DFT results

Si(001)-2×1 with all other surface sites capped by H, band of the bend of SiH bonded to three Si (4 modes per cell) at the reacting site after the step Cl* + H* → HCl(g) (with one atom from each of two neighbouring top atoms that aren't dimerised (SiH-Cl and SiH-H); each site atom also has an outer H), in-plane cell area of 2.4 nm² by r2SCAN+rVV10 (remark: the product may have lower forms) → harmonic freq. (intensity-weighted avg.) 628 1/cm, harmonic wavenumber after deuteration (H → D) 462 1/cm
low-cristobalite SiO$_{2}$(101) (NH$_{2}$ coverage: 4.9 nm⁻²), band of the rock of NH2 bonded to Si (2 modes per cell) at the reacting site after the step N-H* + Hf(NEtMe)4 → N-Hf(NEtMe)3* + HNEtMe, in-plane cell area of 1.6 nm² by r2SCAN+rVV10 (remark: such values missed their lab check in r2SCAN+rVV10; one of several forms of this termination; the product may have lower forms) → harmonic freq. (intensity-weighted avg.) 895 1/cm, harmonic wavenumber after deuteration (H → D) 741 1/cm
wurtzite AlN (P63mc), Li on Al's site next to interstitial H, charge 0, Cs but nearly C3v symmetry, local vibrational mode: the only one, mainly a stretch of N-H by r²SCAN → harmonic wavenumber 3533 1/cm, harmonic LVM frequency ω after D-for-H substitution at the defect 2571 1/cm, harmonic frequency ω with nitrogen-15 substituted for one nitrogen-14 atom at a distance of 1.01 Å from the defect's hydrogen 3526 1/cm
β-Si$_{3}$N$_{4}$(0001) with 6.0 NH$_{2}$/nm² and 6.0 NH/nm², band of the symmetric N-H stretch of hydrogen-bonded NH2 bonded to Si (one mode per cell) at the reacting site before the step N-MoCl4* + NH3 → N-MoCl3(NH2)* + HCl (earlier: MoCl5 binds at N-H and loses Cl as HCl; one surface proton had also moved), in-plane cell area of 1.5 nm² by rev-vdW-DF2 (remark: such values missed their lab check in r2SCAN+rVV10) → harmonic wavenumber 3354 1/cm
hydroxylated alpha-Al$_{2}$O$_{3}$ (0001) carrying 15.3 × 10¹⁴ bridging OH/cm², band of the bend of OH bonded to two Al (the higher in wavenumber of 2 such; 2 modes per cell) at the reacting site after the step O-H* + HfCl4 → O-HfCl3* + HCl, in-plane cell area of 1.4 nm² by GGA-PBEsol (remark: such values missed their lab check in r2SCAN+rVV10; the product may have lower forms) → harmonic freq. (intensity-weighted avg.) 917 1/cm
monoclinic HfO2 (P21/c), C on O's site next to interstitial Cu, charge -1, at a 4-fold site of O, C1 symmetry, local vibrational mode: the only one by HSE06 at r2SCAN's lattice (remark: its lab check passed, but had no case like this; may lie within the host's longitudinal optical band) → harmonic wavenumber 865 1/cm
4H-silicon carbide, N in an interstitial position paired with N in an interstitial position, 4H polytype, charge 0, C1 symmetry, local vibrational mode: the 5th highest of 5 found about its light atoms, in a phonon gap by r²SCAN (remark: its lab check passed, but had no case like this) → harmonic wavenumber 709 1/cm, vibrational frequency in the harmonic approximation with both defect N atoms labeled as ¹⁵N rather than ¹⁴N 706 1/cm
otherwise H-covered Ge(001)-2×1, with its top layer of Si, band of the twist of SiH2 bonded to two Ge (one mode per cell) at the reacting site before the step Cl* + H* → HCl(g) (with both atoms from the first of two neighbouring top atoms that aren't dimerised (SiH-Cl and SiH-H); each site atom also has an outer H), in-plane cell area of 2.6 nm² by r2SCAN+rVV10 → harmonic wavenumber 599 1/cm, harmonic wavenumber after deuteration (H → D) 425 1/cm